Calculated properties

With LDA (VWN), we obtain for ordered Hf$_{2}$Al$_{0.5}$Ga$_{0.5}$ (P4/nbm, No. 125) (remark: doubtful: it includes the strain energy of another functional's geometry) an energy relative to the I422 order of 1.297 meV/atom.